Calculated properties

According to r2SCAN meta-GGA, SnCo2Sc [I4/mmm] has an enthalpy of formation of -0.3 eV per atom. According to r2SCAN meta-GGA, Os4ThB4 [P4_2/n] has an enthalpy of formation of -0.5 eV per atom. At the r2SCAN+rVV10 level, aluminium selenide (Al2Se3) [Cmc2_1] (NSP calculation) shows an enthalpy of formation of -0.9 eV per atom. When Al2Se3 (phase not stated) is measured, the formation enthalpy is -540 kJ/mol (298 K). According to r2SCAN+rVV10, GaP3N6 [Pna2_1] has an enthalpy of formation of -0.6 eV per atom.